First-principles data

Within HSE06 on r2SCAN geometries, a Zn atom (with a share of the trapped electrons; neighbours O at 1.96, 2.01 and 2.13 Å; nearest metal Zn at 2.41 Å; 2.05 Å from the defect) at an O vacancy with one H 2.2 Å away (charge -1; as H on metal; the missing O was bonded to 1 Ga and 3 Zn; the metals nearest to the vacant site are Zn at 1.5 Å, Zn at 1.9 Å, Zn at 2.1 Å, Ga at 2.3 Å and Ga at 3.4 Å) in amorphous gallium zinc oxide with an atomic Ga:Zn ratio of 1:1 (remark: such values missed their lab check; a learned potential made the glass; the structure isn't a minimum in HSE06; metals trap two of the electrons) is found to have a nuclear quadrupole coupling constant C_Q of ⁶⁷Zn of -19.3 MHz and an EFG asymmetry parameter η of 0.66.
A Zn atom (bonded to 4 O; 2.86 Å from the defect) at an O vacancy (charge +2; the missing O was bonded to 1 Ga and 2 Zn; nearest metals Zn at 2.3 Å, Zn at 2.4 Å, Zn at 2.9 Å, Ga at 3.0 Å and Ga at 3.1 Å) in In-Ga-Zn oxide (amorphous, 1:3:6 metal atomic ratio) was studied in LAK on r2SCAN geometries (remark: such values missed their lab check; a learned potential made the glass; includes a lasting rearrangement of the glass), where its nuclear quadrupole coupling constant C_Q of ⁶⁷Zn equals 30.6 MHz.